First-principles data

AuCo4Ga5 (P4/mmm) was studied in WC, where its density of states within about 0.2 eV of the Fermi level equals 0.545 states/eV per atom, its spin polarisation near the Fermi level equals 15.70 % and its largest spin moment on one atom equals 0.401 μB.
Within HSE06, Mg2TaO3 (P-3m1) is found to have a density of states within about 0.2 eV of the Fermi level of 0.097 states/eV per atom.
Within LAK, B3InNP3 (Pm) is found to have a density of states within about 0.2 eV of the Fermi level of 0.172 states/eV per atom.
OSc3 (P6_322) ((0001)-plane biaxial strain: +1.5%, cell clamped out of plane) was studied in v2-sregTM, where its density of states within about 0.2 eV of the Fermi level equals 1.384 states/eV per atom.
Within HSE06, S4Sn2Te2Zr (P-3m1) (-0.75% [11-20] uniaxial strain) is found to have a density of states within about 0.2 eV of the Fermi level of 0.181 states/eV per atom.
CrNi3 (Pmmm) was studied in LDA, where its density of states within about 0.2 eV of the Fermi level equals 1.258 states/eV per atom, its mean Fermi velocity equals 2.543 10⁵ m/s and its largest spin moment on one atom equals 0.002 μB.
Within PBEsol, Ca2N2Sn (C2/m) (with the lattice vectors of Ca2FeN2) (remark: doubtful: the average over energy may be far from the value at the Fermi level itself, and can even change the other way) is found to have a density of states within about 0.2 eV of the Fermi level of 0.136 states/eV per atom.
Within LDA (VWN), S3SeV2 (P3m1) is found to have a density of states within about 0.2 eV of the Fermi level of 1.056 states/eV per atom and a largest spin moment on one atom of 0.000 μB.
Within r2SCAN+SOC, N3Sc2 (P-3m1) (with the lattice vectors of U2N3) is found to have a density of states within about 0.2 eV of the Fermi level of 0.951 states/eV per atom.
Within r2SCAN, AlFeMnV (F-43m) (remark: doubtful) is found to have a density of states within about 0.2 eV of the Fermi level of 0.822 states/eV per atom, a mean Fermi velocity of 2.611 10⁵ m/s, a spin polarisation near the Fermi level of -27.49 % and a largest spin moment on one atom of 3.293 μB.
Within PBEsol, Ti4NiAg (P4/mmm) (-2% biaxial strain in the (110) plane) is found to have a density of states within about 0.2 eV of the Fermi level of 0.642 states/eV per atom, an energy relative to the unstrained cell of 6.679 meV/atom and a mean in-plane stress, positive in tension of -3.752 GPa.
rock-salt hafnium nitride (Fm-3m) was studied in GW (G₀W₀@PBE), where its density of states within about 0.2 eV of the Fermi level equals 0.291 states/eV per atom and its mean Fermi velocity equals 11.54 10⁵ m/s.
Within r2SCAN+SOC, Ir3MoNb4 (I4/mmm) is found to have a density of states within about 0.2 eV of the Fermi level of 0.993 states/eV per atom.
Within PBEsol, Ru4Sc3V (R-3m) (-0.75% (0001) biaxial strain) is found to have a density of states within about 0.2 eV of the Fermi level of 0.563 states/eV per atom, an energy relative to the unstrained cell of 1.568 meV/atom and a mean in-plane stress, positive in tension of -2.087 GPa.
Al3Ni2 (I4/mmm) (-2.4% [100] uniaxial strain) was studied in AM05, where its density of states within about 0.2 eV of the Fermi level equals 0.263 states/eV per atom.
In (indium) (P6_3/mmc) was studied in PBEsol, where its density of states within about 0.2 eV of the Fermi level equals 0.414 states/eV per atom.
CoGaGeSc2 (C2/m) (-4.5% strain along the [100] axis, no transverse cell relaxation) was studied in vdW-DF-cx, where its density of states within about 0.2 eV of the Fermi level equals 0.650 states/eV per atom.
Within WC, Zr2HgGa (P4/mmm) (on the lattice of Zr2HgAl) is found to have a density of states within about 0.2 eV of the Fermi level of 0.737 states/eV per atom and a mean Fermi velocity of 4.012 10⁵ m/s.
Within PBEsol, AsNb6Sn2 (P-62m) (with the lattice vectors of Hf6Sn2As) is found to have a density of states within about 0.2 eV of the Fermi level of 0.948 states/eV per atom.
CaFe2Si2 (I4/mmm) (-3% [001] uniaxial strain) was studied in r2SCAN, where its density of states within about 0.2 eV of the Fermi level equals 0.457 states/eV per atom, its spin polarisation near the Fermi level equals 28.80 % and its largest spin moment on one atom equals 2.258 μB.
NbMoCu3Al3 (Pmm2) was studied in HSE06, where its density of states within about 0.2 eV of the Fermi level equals 0.334 states/eV per atom.
Within LDA, Ca3Ga3Ge2Pd (P-62m) (+1% (0001) biaxial strain) is found to have a density of states within about 0.2 eV of the Fermi level of 0.325 states/eV per atom.
Within LDA, Cu4PdSn (C2) is found to have a density of states within about 0.2 eV of the Fermi level of 0.328 states/eV per atom.
AsPdSr (P-6m2) was studied in SOGGA (remark: doubtful: the average over energy may be far from the value at the Fermi level itself, and can even change the other way), where its density of states within about 0.2 eV of the Fermi level equals 0.499 states/eV per atom.